Compound & Symmetry & Case & Theory & Remark & Result \\
\hline
intermetallic IrPtAl2 & Cmme & - & r2SCAN & - & density of states within about 0.4 eV of the Fermi level 0.402 states/eV per atom; highest zone-centre vibration of the computed cell 420.4 cm⁻¹ \\
titanium oxide Ti3O & R-3c & - & PBEsol & - & density of states within about 0.4 eV of the Fermi level 0.738 states/eV per atom; highest zone-centre vibration of the computed cell 555.7 cm⁻¹ \\
intermetallic CeY3Ag2 & P4/mmm & - & TM & doubtful: the average over energy may be far from the value at the Fermi level itself, and can even change the other way & density of states within about 0.4 eV of the Fermi level 1.513 states/eV per atom \\
AuZn & P4/nmm & on the lattice of AuAl & HSEsol & - & density of states within about 0.4 eV of the Fermi level 0.292 states/eV per atom \\